We ran r2SCAN on BaAu₂SnTe₄ in I222, no. 23 and found that its mean electron effective mass is 0.32 m_e.

We ran PBEsol on ordered Na₀.₅Rb₀.₅BiO₂ in C2, no. 5 and found that its mean electron effective mass is 0.56 m_e.

We ran r2SCAN+D3(BJ) on K2HgTe2 in I4/mmm and found that its mean electron effective mass is 0.36 m_e.

We ran r2SCAN on Sr4N2Se in Cmcm and found that its mean electron effective mass is 0.30 m_e.

We ran r2SCAN+D3(BJ) on ordered In₀.₅Ga₀.₅S₀.₇₅Se₀.₂₅ in P3m1, no. 156 and found that its mean electron effective mass is 0.19 m_e.

When LiNaAg2I4 in I-42m is calculated with r2SCAN, the mean electron effective mass is 0.29 m_e.

We ran PBEsol on Ga₄Al₃P₇ in R3m, no. 160 and found that its mean electron effective mass is 0.37 m_e.

We ran PBEsol on CaMgS₂O₈ in R-3, no. 148 (remark: doubtful) and found that its mean electron effective mass is 0.49 m_e.